Simulation summary

ordered In₀.₈Al₀.₂P₀.₈As₀.₂(100) surface (space group I4̄m2), 8.3 Å film
functional: PBEsol
specific surface energy: 0.69 J m-2